Calculated properties

formula  space group  method  result
SrMg2Pd  Cmcm  r²SCAN  magnetic moment 0.00 μB per atom
Sc3Ir4In  R-3m  r²SCAN  volume 16.5 Å³/atom
Lu2NiO6Rh  No. 14  HSE  E_form -2.37 eV per atom
AuBaP  No. 194  r²SCAN  magnetic moment 0.00 μB per atom